First-principles data

- α-cristobalite SiO2(101) with 4.9 single silanols per nm², band of the O-H stretch of weakly hydrogen-bonded OH bonded to Si (the higher in wavenumber of 2 such; 2 modes per cell) at the reacting site before the step O-H* + SiMe2(NMe2)2 → O-SiMe(NMe2)2* + CH4, 1.6 nm² cell: PBEsol (remark: not checked against measurements; rough, from few k-points) infrared intensity (per cell, summed over both in-plane directions) 790 km/mol
- monoclinic HfO2 (P21/c), Sr on Hf's site next to a vacancy of O, charge +1, spin 1/2, on the O site with 3 Hf at a mean 2.08 Å, about C1 symmetry, nucleus: Hf with 7 O at 2.02 to 2.26 Å, 4.19 Å from the atom with the most spin: PBEsol on HSE06 geometries (remark: this charge is never the stable one) net spin on the atom (in its Voronoi cell) 0.000 electrons